{"formula": "CsMgFeTe3", "sg": "Cmcm", "xc": "HSE06", "computed Eg (direct) [eV]": 1.63}
{"formula": "MnPRb", "sg": "P4/nmm", "xc": "HSE06", "computed Eg (direct) [eV]": 1.80, "theoretical density [g/cc]": 3.69}